First-principles data

When a free-standing (101) film of 2 cation layers cut from tetragonal (P42/nmc) Hf0.5Zr0.5O2 (indexed on a 3.6 × 3.6 × 5.2 Å cell, Hf and Zr in alternate planes, with 4 H2O taken up on each face per 45 Å² cell) is calculated with r²SCAN+rVV10 (remark: not checked against measurements), the mean bond length of O bound to 3 cations (at the surface) is 2.10 Å, the mean Bader charge of O bound to 3 cations (at the surface) is -1.29 e, the mean bond length of O bound to 4 cations (at the surface) is 2.25 Å, the mean Bader charge of O bound to 4 cations (at the surface) is -1.34 e, the mean bond length of OH bound to 1 cation (at the surface) is 2.10 Å and the mean Bader charge of OH bound to 1 cation (at the surface) is -0.69 e.
When a free-standing (112) film of 12 cation layers cut from tetragonal (P42/nmc) HfO2 (indexed on a 3.6 × 3.6 × 5.2 Å cell, bare, held to its symmetry) is calculated with r²SCAN+rVV10 (remark: not checked against measurements; keeps its phase only while its symmetry is held), the mean bond length of O bound to 3 cations (at the surface) is 2.16 Å and the mean Bader charge of O bound to 3 cations (at the surface) is -1.31 e.
When a free-standing (111) film of 5 cation layers cut from polar orthorhombic (Pca21) ZrO2 (polar axis c, at -3% biaxial strain, bare, faces named by its polarization as cut) is calculated with r²SCAN+rVV10 (remark: not checked against measurements; the film left that phase as it relaxed, and what it became depends on the search), the mean bond length of O bound to 3 cations (at the polarization's positive face) is 2.20 Å, the mean Bader charge of O bound to 3 cations (at the polarization's positive face) is -1.34 e, the mean bond length of O bound to 4 cations (at the polarization's positive face) is 2.19 Å and the mean Bader charge of O bound to 4 cations (at the polarization's positive face) is -1.34 e.
When an isolated ZnO(0001) slab of 7 cation planes built from the P6_3mc wurtzite phase (bare surfaces) is calculated with r²SCAN+rVV10 (remark: not checked against measurements), the mean bond length of O bound to 3 cations (at the polarization's negative face) is 1.89 Å and the mean Bader charge of O bound to 3 cations (at the polarization's negative face) is -1.16 e.
We ran r²SCAN+rVV10 on a free-standing α-Ga2O3(11-20) slab (corundum, R-3c) with 6 cation layers (hkl in the 5.0 × 5.0 × 13.4 Å cell setting, 2 H2O/39 Å² adsorbed on each face) (remark: not checked against measurements) and found that its mean bond length of O bound to 3 cations (at the surface) is 1.93 Å, its mean Bader charge of O bound to 3 cations (at the surface) is -1.28 e, its mean bond length of O bound to 4 cations (at the surface) is 2.02 Å, its mean Bader charge of O bound to 4 cations (at the surface) is -1.31 e, its mean bond length of OH bound to 1 cation (at the surface) is 1.87 Å and its mean Bader charge of OH bound to 1 cation (at the surface) is -0.67 e.